DFT (r2SCAN) predicts that Ti3S4Te2 [P-3m1] (-2.25% biaxial strain in the (0001) plane) has a near-Fermi-level density of states (DOS, window half-width ≈ 0.2 eV) of 0.359 states/eV per atom. DFT (r2SCAN) predicts that TiCo7 [Fm-3m] (remark: doubtful) has a near-Fermi-level density of states (DOS, window half-width ≈ 0.2 eV) of 0.617 states/eV per atom, a spin polarization around the Fermi energy of -75.08 % and a largest single-site spin moment (m_max) of 2.083 μB. TPSS gives FeNiSb [P-62m] (remark: not the ground state) a near-Fermi-level density of states (DOS, window half-width ≈ 0.2 eV) of 0.704 states/eV per atom, a spin polarization around the Fermi energy of -50.97 % and a largest single-site spin moment (m_max) of 2.256 μB. rev-vdW-DF2 predicts that V2CAs2 [R-3m] (+1.5% equibiaxial strain in (0001), other strain components zero) (remark: doubtful: the average over energy may be far from the value at the Fermi level itself, and can even change the other way) has a near-Fermi-level density of states (DOS, window half-width ≈ 0.2 eV) of 0.695 states/eV per atom. DFT (PBEsol) predicts that Sr2RhMnN [P4/mmm] has a near-Fermi-level density of states (DOS, window half-width ≈ 0.2 eV) of 0.744 states/eV per atom, a spin polarization around the Fermi energy of -39.70 %, a G_VRH of 34.08 GPa, a Young's modulus E in the Hill approximation of 87.13 GPa, a c11 of 106.1 GPa and a c12 of 13.61 GPa. DFT (LDA) predicts that Sc2Cr2CSi2 [C2/m] (at a pressure of 16 GPa) has a near-Fermi-level density of states (DOS, window half-width ≈ 0.2 eV) of 0.365 states/eV per atom. DFT (r2SCAN) gives TiRhPtCu [Pmmm] (at a pressure of 3 GPa) a near-Fermi-level density of states (DOS, window half-width ≈ 0.2 eV) of 0.196 states/eV per atom and a ⟨vF⟩ of 4.277 10⁵ m/s. DFT (r2SCAN) gives Zr3Fe2Co [P4/mmm] a near-Fermi-level density of states (DOS, window half-width ≈ 0.2 eV) of 0.749 states/eV per atom, a spin polarization around the Fermi energy of -19.85 % and a largest single-site spin moment (m_max) of 1.945 μB. optB88-vdW predicts that hexagonal W2N3 (at a pressure of 6 GPa) has a near-Fermi-level density of states (DOS, window half-width ≈ 0.2 eV) of 0.389 states/eV per atom. MS-PBEl gives In4NSb3 [I222] (remark: doubtful: the k-mesh, or the interpolation on it, may be too coarse) a near-Fermi-level density of states (DOS, window half-width ≈ 0.2 eV) of 0.465 states/eV per atom. r2SCAN+rVV10 predicts that Pd8TeSe [C2] has a near-Fermi-level density of states (DOS, window half-width ≈ 0.2 eV) of 0.657 states/eV per atom. SOGGA predicts that hexagonal WC [P-6m2] (+3% uniaxial strain along [11-20], other dimensions held) has a near-Fermi-level density of states (DOS, window half-width ≈ 0.2 eV) of 0.150 states/eV per atom, a ⟨vF⟩ of 5.194 10⁵ m/s, an E(ε) − E(0) of 19.46 meV per atom and an axial stress under uniaxial loading (tensile positive) of 19.99 GPa. DFT (LDA) predicts that Ta4InGa [C2/m] (+2% equibiaxial strain in (001)) has a near-Fermi-level density of states (DOS, window half-width ≈ 0.2 eV) of 0.829 states/eV per atom. mTASK gives LaRuPbSi [P21/m] (+1% uniaxial strain along [010]) a near-Fermi-level density of states (DOS, window half-width ≈ 0.2 eV) of 0.329 states/eV per atom. HSE06+D3(BJ) gives FeNiSe [P-3m1] a near-Fermi-level density of states (DOS, window half-width ≈ 0.2 eV) of 0.219 states/eV per atom, a spin polarization around the Fermi energy of -77.91 % and a largest single-site spin moment (m_max) of 3.107 μB. BEEF-vdW gives FeCu7 [Fm-3m] (in the unit cell of FeIr7) a near-Fermi-level density of states (DOS, window half-width ≈ 0.2 eV) of 0.945 states/eV per atom, a spin polarization around the Fermi energy of -64.95 % and a largest single-site spin moment (m_max) of 2.866 μB.